* amorphous InGaZnO₄ generated with a cooling rate of 3 K/ps, Zn atom (bonded to 4 O; 3.15 Å from the defect) at interstitial H (charge -1; as a hydroxyl; nearest metals Ga at 2.4 Å, Zn at 2.5 Å, Zn at 2.6 Å, In at 2.7 Å and In at 2.8 Å): r²SCAN (remark: such values missed their lab check; a learned potential made the glass; metals trap two of the electrons, and in HSE06 such forms are almost never as stable as charge +1; includes a lasting rearrangement of the glass) quadrupole coupling C_Q of ⁶⁷Zn -21.2 MHz, field-gradient asymmetry η 0.25